Computed values

When Zr6FeAl2 (space group P-62m) is calculated with r²SCAN, the shear modulus is 51.8 GPa, the Young's modulus (Y) is 133 GPa, the Poisson's ratio is 0.28, the ρ is 5.98 g/cc, the bulk modulus of elasticity is 101 GPa and the AU is 0.01.